Calculated properties

We ran a collision-limit estimate on ωB97M(2)//PBE0-D3(BJ) on the gas-phase reaction Ni(CO)3(PEt3) → Ni(CO)3 + PEt3 (remark: not checked against measurements) and found that its log₁₀ of the upper-bound high-pressure-limit rate coefficient in s⁻¹ at 200 °C is -2.0, its log₁₀ of the upper-bound high-pressure-limit rate coefficient in s⁻¹ at 300 °C is 1.7 and its log₁₀ of the upper-bound high-pressure-limit rate coefficient in s⁻¹ at 400 °C is 4.4. When CCCHO/Rh(211) is calculated with optB88-vdW//rev-vdW-DF2 (remark: the same calculation in rev-vdW-DF2 missed its lab check), the formation energy (gas-phase references: CH4, H2O, H2) is 3.70 eV.